Simulation summary

Within PBEsol, the band of the antisymmetric deformation of CH3 bonded to Ge (2 modes per cell) at the reacting site after the step GeH3CH3(g) → GeH2CH3* + H* (at the two atoms of one dimer (bare Si and bare Si)) on (2×1) reconstruction of clean Si(001) (2.4 nm² cell) (remark: not checked against measurements; the product may have lower forms) is found to have an IR intensity per cell from the dynamic dipole normal to the surface of 4.6 km/mol.

Within PBEsol, the band of the O-C stretch of CH2 bonded to C and O (the highest in wavenumber of 3 such; one mode per cell) at the reacting site after the step O-H* + Hf(OEt)4 → O-Hf(OEt)3* + EtOH on Q³ α-cristobalite SiO₂(101) surface (4.9 SiOH nm⁻²) (1.6 nm² cell) (remark: not checked against measurements; the product may have lower forms; rough, from few k-points) is found to have an in-plane infrared intensity Ix + Iy per cell of 230 km/mol.

The band of the torsion of CH3 bonded to N (mixed with the skeletal bend at N bonded to two C and Hf; the 2nd highest in wavenumber of 3 such; one mode per cell) at the reacting site after the step SiMe2(NMe2)2 → SiMe2(NMe2)* + NMe2* on pristine m-HfO₂(1̄11) surface (1.3 nm² cell) was studied in r²SCAN+rVV10 (remark: not checked against measurements; the product may have lower forms), where its IR intensity per cell from the dynamic dipole normal to the surface equals 1.1 km/mol.

Within r²SCAN+rVV10, the band of the bend of OH bonded to Ga and In (the 2nd highest in wavenumber of 4 such; one mode per cell) at the reacting site before the step O-H* + WF6 → O-WF5* + HF on amorphous InGaZnO4 with 6.9 OH per nm² (1.2 nm² cell) (remark: not checked against measurements; one small patch, and a learned potential made the glass) is found to have an IR intensity per cell from the dynamic dipole normal to the surface of 8.2 km/mol.